formula; symmetry; case; method; remark; result
Bi6ZnO7(PO4)2; C2; interstitial Zn; HSE06 hybrid DFT; further charges may be stable; "trap level Et − Ev (+2/0) 2.83 eV; trap depth Ec − Et (+2/0) 1.23 eV"
FeGe (010) surface; C2/m; terminated by FeGe over FeGe; r2SCAN meta-GGA; -; isotropic surface stress f (tensile positive) 2.3 N/m
Zn4V2O9; P2_1; Mn-for-Zn substitution (Mn_Zn), Wyck. 2a, frac. coords. 0.28 0.7 0.39; r2SCAN with HSE06 band edges; -; "trap level Et − Ev (+1/0) 2.04 eV; trap depth Ec − Et (+1/0) 1.95 eV"
Ga8SbAs7; F-43m; O-for-As substitution (OAs), at (x, y, z) = (0.0, 0.25, 0.25), Wyckoff 24g; r2SCAN with HSE06 band edges; -; "trap level Et − Ev (+1/-1) 0.38 eV; trap depth Ec − Et (+1/-1) 0.53 eV"